an O vacancy with added S near the interface of amorphous HfO2 on amorphous In2O3, 6.5 Å into the amorphous In2O3 from interface 1 / TASK (remark: one site in one model; one charge is only metastable; the glass itself may hold the carrier; includes a wider rearrangement of the stack; the same calculation in HSE06 missed its lab check) / (+3/+2) charge transition level above the VBM of amorphous In2O3: -0.03 eV
zinc-blende GaSb [F-43m], Ga on Sb's site next to Ga on Sb's site, in its lowest form at each charge / HSE06 (remark: the pair may not be bound; not checked against measurements) / minimum dE_f/dε over defect orientations for biaxial tensile strain in the (001) plane, q = -3, E_F at the VBM: 32 meV/% / max. slope of formation energy vs. (001) biaxial tensile strain across orientational variants of the defect, q = -3, E_F = VBM: 82 meV/% / minimum ∂E_form/∂ε over orientations, uniaxial tension along [110] with lateral relaxation, charge state -3, Fermi level at E_v: 7 meV/% / maximum strain derivative of the defect formation energy over orientations, uniaxial tension along [110], charge state -3, Fermi level at the VBM: 73 meV/%
hydroxylated α-Al2O3(0001) slab carrying 15.3 bridging OH groups per square nanometer of surface, surface O atom (bonded to 2 Al, and to W of the adsorbate; 0.1 Å above the adsorbate-free surface's top heavy atom) beside the adsorbed product of the step O-H* + O-WCl4* → (O)2WCl3* + HCl (earlier: WCl5 binds at O-H and loses Cl as HCl), surface concentration Γ = 0.73 nm⁻² / r2SCAN+rVV10 (remark: the product may have lower forms) / smallest bonded O–Al distance: 1.89 Å / longest O–Al bond: 2.16 Å / oxygen–tungsten bond distance to the adsorbate: 1.82 Å
c-silicon, Ag-H pair (Ag_Si–H_i), charge 0, spin 1, about C3v symmetry, nucleus: Si with 3 Si at 2.32 to 2.33 Å and 1 Ag at 2.44 Å, with the most spin, mean of 3 alike / r2SCAN on HSE06 geometries (remark: not fully relaxed; the isotropic part lacks core polarization) / isotropic part of the ²⁹Si hyperfine tensor: -45.9 MHz / axial spin-dipolar term b of the ²⁹Si A-tensor (A∥ = a_iso + 2b): -17.8 MHz
Janus WSSe homobilayer with atomic sequence S-W-Se-Se-W-S and stacking sequence AbA BcB from bottom to top, anion sites in capitals, lowest plane first, at a biaxial strain of +4% / rev-vdW-DF2 (remark: not checked against measurements; sensitive to the choice of valence shells) / van der Waals gap (distance between facing atomic planes): 3.171 Å
beta-gallium(III) oxide [C2/m, No. 12], F-vacancy pair (F_O–V_Ga), 4 O around the Ga site (mean 1.84 Å) and 3 Ga around the O site (mean 1.91 Å), M = 1 μ_B for charge -1, 0 μ_B for charge -2, charge -1 in its metastable form / DD-r2SCAN + one-dimensional multiphonon theory with HSE06 coupling (remark: the host also self-traps holes; from an extrapolated curve; other routes probably dominate; such values missed their lab check badly, and real capture can be far faster) / hole capture cross section by direct multiphonon emission at 300 K for the defect in charge state -2: 3.8e-17 cm²
Ge(111) with a full H monolayer, one per outermost Ge, plus 21.7 adsorbed O per nm², removal of one surface atom as Ge(g), surface area of 1.25 nm² per cell / RPBE//r2SCAN+rVV10 (remark: not checked against measurements; a rebuilt layer, which a real surface needn't reach; an upper bound) / removal energy at the easiest site found, with any ligands taken from the surface: 4.26 eV
bare In0.5Ga0.5As(110), Si atom (in Cl5Si2; bonded to 2 Cl and Si, and to As of the surface) of reacted Si2Cl6 (split into Cl5Si2 (on As) and Cl (on Ga)), coverage 0.69 per nm² / r2SCAN ΔSCF on r2SCAN+rVV10 geometries (remark: its lab check passed, but had no case like this; the alloy is an ordered stand-in; other products may be lower) / Si 2p3/2 binding energy (referenced to the vacuum level of the adsorbate-free surface, calibrated to one measured line): 106.89 eV
gallium zinc oxide (amorphous, 2 Ga per 1 Zn), Zn atom (bonded to 4 O and 1 H; to 5 O without the defect; 1.92 Å from the defect) at an O vacancy holding two H (charge +2; as one H on metal and a hydroxyl; the missing O was bonded to 2 Ga and 1 Zn; nearest metals Ga at 1.7 Å, Zn at 2.0 Å, Ga at 2.5 Å, Zn at 2.9 Å and Ga at 3.1 Å) / HSE06 on r2SCAN geometries (remark: such values missed their lab check; a learned potential made the glass; includes a lasting rearrangement of the glass) / ⁶⁷Zn quadrupole coupling constant (C_Q): 22.8 MHz
Rh (rhodium metal) [Fm-3m, No. 225], surface step with line direction [001] on the (110) plane, non-reconstructed (650) vicinal slab, 1 ML step height, 14.7 Å terrace width / LDA on rescaled PBEsol geometries (remark: rough, as it depends on the slab's thickness; such dipoles came out smaller than the few measured ones) / step dipole per period along the edge (positive values lower the work function): 0.021 D
SiH3N(CH3)2 adsorbed on Ru/Si-terminated CsCl-type RuSi(110) precovered with 7.2 Cl per nm², in-plane cell area 0.97 nm² / rev-vdW-DF2 (remark: the surface itself rearranges; the layer rearranges into a higher form than its reference, and a lower one may exist) / Bader net charge Q_ads: 0.33 e / adsorption-induced work function change: -0.66 eV / harmonic ν_max of the adsorbate: 3015 cm-1
indium gallium oxide (amorphous, 1 In per 5 Ga), In atom (bonded to 5 O; 3.01 Å from the defect) at interstitial H (charge -1; as a hydroxyl; nearest metals Ga at 2.6 Å, Ga at 2.6 Å, Ga at 2.8 Å, Ga at 2.8 Å and In at 3.0 Å) / HSE06 on r2SCAN geometries (remark: such values missed their lab check, which had only other elements; a learned potential made the glass; the structure isn't a minimum in HSE06; metals trap two of the electrons, and in HSE06 such forms are almost never as stable as charge +1; includes a lasting rearrangement of the glass; the sign means little, as η is near 1) / indium-115 quadrupolar coupling C_Q: -74 MHz
wurtzite gallium(III) nitride [P6_3mc, No. 186], Si-N pair (Si_Ga–N_i), charge +1, spin 1/2, about Cs symmetry, nucleus: Si with 4 N at 1.69 to 1.78 Å, part of the defect, 2.61 Å from the atom with the most spin / PBEsol on HSE06 geometries (remark: the isotropic part lacks core polarization) / isotropic part of the ²⁹Si hyperfine tensor: -102 MHz / axial spin-dipolar term b of the ²⁹Si A-tensor (A∥ = a_iso + 2b): -8.36 MHz
wurtzite AlN [P63mc], Ge on Al's site next to Ge on Al's site, charge -1, spin 1/2, about Cs symmetry, nucleus: Ge with 3 N at 2.02 to 2.04 Å, part of the defect, 2.81 Å from the atom with the most spin / HSE06 (remark: this charge is never the stable one; the isotropic part lacks core polarization) / a_iso(⁷³Ge): -97.8 MHz / b(⁷³Ge) (hyperfine tensor with A∥ = a + 2b): -4.50 MHz
monoclinic ZrO2 [P21/c], Rh on Zr's site, charge 0, spin 1/2, about C1 symmetry / DD-PBE0 on HSE06 geometries / N↑ − N↓ summed over all O atoms: 0.30 electrons / N↑ − N↓ summed over all Rh atoms: 0.69 electrons / N↑ − N↓ summed over all Zr atoms: 0.01 electrons
perfect-lattice fcc Cu, minimal cell that admits no slip, under tension along the (335) plane normal at 0 K, no transverse strain or shear, positive stress means tension / RPBE / normal stress at 30% strain: 17.0 GPa
4H-silicon carbide, Os incorporated on the Si sublattice (Os_Si), 4H polytype, charge +1, spin 1/2, on the quasi-cubic site of Si, about Cs symmetry, nucleus: C with 3 Si at 1.90 to 1.91 Å and 1 Os at 1.98 Å, 1.98 Å from the atom with the most spin, mean of 3 alike / DD-PBE0 on HSE06 geometries / A_iso(¹³C): -10.2 MHz / axial component b of the carbon-13 hyperfine tensor (A∥ = a + 2b): 3.81 MHz / net spin within the atom's Voronoi cell: 0.033 electrons
a-In-Zn-O (In:Zn = 1:5) containing an Cl_i defect, at a site where it rests at charge -1 as a chloride ion, with Cl bonded to Zn at 2.44 Å, Zn at 2.57 Å, Zn at 2.76 Å, In at 2.76 Å, Fermi level at the conduction band minimum, against ½Cl2 / HSE06 (relaxed in HSE06) (remark: a learned potential made the glass; not checked against measurements; one site in one model) / ΔE_f (charge -1): -0.21 eV
rock-salt lead(II) selenide, W incorporated on the Pb sublattice (W_Pb) / HSE06 (remark: spin-orbit coupling matters here, and is left out; less sure for a partly filled d or f shell; a charge may not be stable; this method missed its lab check) / transition level ε(3+/4+) measured from the VBM: 0.13 eV / transition level ε(3+/4+) measured down from the CBM: 0.59 eV / transition level ε(2+/3+) measured from the VBM: 0.15 eV / transition level ε(2+/3+) measured down from the CBM: 0.57 eV / transition level ε(+/2+) measured from the VBM: 0.34 eV / transition level ε(+/2+) measured down from the CBM: 0.38 eV
2-atom cobalt nucleus on the clean α-MoO3(010) surface, lowest-energy isomer identified, without surface reaction / HSE06+D3(BJ)//r2SCAN+rVV10 (remark: the same calculation in r2SCAN+rVV10 missed its lab check; may include a change of the surface itself; an atom lies within the surface) / E_b/n relative to isolated gas-phase atoms (positive = bound): 3.13 eV
zinc-blende gallium(III) arsenide, Be-Se pair (Be_Ga–Se_As), charge 0, atom: Ga with 3 As at 2.44 to 2.45 Å and 1 Se at 2.55 Å, 2.6 Å from the defect / HSE06 ΔSCF on r2SCAN geometries (remark: such values missed their lab check, which had only other elements; one k-point can split like atoms by about 0.3 eV) / E_B(Ga 2p) − E_B(Ga 2p, perfect crystal): 0.35 eV
Y/Ta(110) (single adatom) / RPBE (remark: the same calculation in r2SCAN+rVV10 missed its lab check on metal adatoms) / E_b of the adatom relative to the free atom (negative = bound): -4.362 eV
HfZrO4 (HZO) [Pc, No. 7], F-La pair (F_O–La_Zr), polar orthorhombic phase, Hf and Zr in alternate (001) planes, charge -1, spin 1/2, on the O site with 1 Hf and 2 Zr at a mean 2.11 Å, about C1 symmetry, nucleus: F with 1 Zr at 2.17 Å, 1 Hf at 2.18 Å and 1 La at 2.45 Å, part of the defect, 2.17 Å from the atom with the most spin / HSE06 (remark: this charge is never the stable one; in a test radical the isotropic part was over 25% off the all-electron value) / principal fluorine-19 hyperfine coupling closest to zero: -15.7 MHz / ¹⁹F hyperfine A-tensor eigenvalue with the second-largest absolute value: 16.5 MHz / principal fluorine-19 hyperfine coupling of greatest magnitude: -16.7 MHz / core-polarisation correction to a_iso(¹⁹F): -3.48 MHz
N diffusion into the Pt(111) surface, 10.6 nitrogen adatoms per square nanometer (5 per cell), all left on the surface but the most weakly bound, which moves from its best surface site to its best buried site no deeper than 2.15 Å / BEEF-vdW + harmonic transition-state theory on rescaled rev-vdW-DF2 geometries and vibrations (remark: not checked against measurements; metastable, as a structure with two adatoms bonded lies lower) / log10 k (k in s⁻¹) at 200 °C: -2.4 / log10 k (k in s⁻¹) at 300 °C: 0.3 / log10 k (k in s⁻¹) at 400 °C: 2.2
amorphous In-Ga oxide (In:Ga = 3:1), O atom (bonded to 2 In and 1 Ga; 3.59 Å from the defect) at an O vacancy with one H 2.3 Å away (charge -1; as H on metal; the missing O was bonded to 3 In; the metals nearest to the vacant site are In at 1.3 Å, In at 2.0 Å, In at 2.5 Å, In at 3.7 Å and In at 3.8 Å) / r2SCAN (remark: such values missed their lab check; a learned potential made the glass; the structure isn't a minimum in HSE06; it may ionize in a larger cell; metals trap two of the electrons, and in HSE06 such forms are almost never as stable as charge +1) / ¹⁷O quadrupolar coupling constant C_Q: 6.05 MHz / η_Q: 0.43
MgZnSe2 [P-4m2], Pt on Zn's site, an ordered alloy / r2SCAN+rVV10 (remark: this charge state isn't settled) / QTAIM charge of the Pt atom with the defect in the +1 charge state: 0.20 e
HfSiO4 (hafnium orthosilicate) [I4_1/amd, No. 141], Si-Si pair (Si_Hf–Si_Hf), charge +2, C1 symmetry, local vibrational mode: the 2nd highest of 4 found about its light atoms, in a phonon gap / RPBE at r2SCAN's lattice (remark: its lab check passed, but had no case like this; further local modes may be missing) / harm. freq.: 723 cm-1
IrSi (iridium monosilicide) [Pnma, No. 62], solute Cu atoms, chemical potentials bounded by the elemental phases or spontaneous vacancy formation, competing compounds not considered / PBEsol on r2SCAN geometries (remark: the same calculation in r2SCAN missed its lab check) / equilibrium activation energy Q for diffusion via Si vacancies in the Ir-rich limit, measured from its lowest-energy site: 3.13 eV / equilibrium activation energy for diffusion by the Si vacancy mechanism, relative to its most stable site (Si-rich limit): 7.50 eV
O diffusion along the Σ19 (116)[1-10] symmetric tilt grain boundary in bcc W / PBEsol (remark: the same calculation in r2SCAN missed its lab check) / relative energy of substitutional O, referenced to the most stable O state there: 0.95 eV / relative energy of interstitial O, referenced to the most stable O state there: 0.00 eV
a-InGaZnO (In:Ga:Zn = 1:1:4), 84 O atoms, pristine structure from quench run 6 / r2SCAN (remark: not checked against measurements; a learned potential made the glass) / std dev of initial-state ΔBE(O 1s) over atomic sites: 0.30 eV / minimum initial-state ΔBE(O 1s) referenced to the average BE: -0.67 eV / ΔBE_max(O 1s) (initial-state approximation, referenced to the site average): 0.64 eV
the reaction Ir(EtCp)(chd)* → Ir(cyclo[CH2CHCHCHCHCH])(EtCp)* + H* on Ir(111) precovered with 5.6 CO per nm², 1.61 nm² cell, chd: 1,3-cyclohexadiene / RPBE//rev-vdW-DF2 (remark: the reactant is unbound in this method, so this means little) / intrinsic activation energy of the surface step, from the adsorbed reactant: 0.71 eV
reaction AlI3* → AlI2* + I* on Al/Sc-terminated Al3Sc(111) precovered with 3.0 (Cp) per nm², in-plane cell area 2.03 nm² / RPBE//rev-vdW-DF2 (remark: an adsorbed state may be short-lived; may include a further rebuilding of the surface) / intrinsic activation energy of the surface step, from the adsorbed reactant: 0.23 eV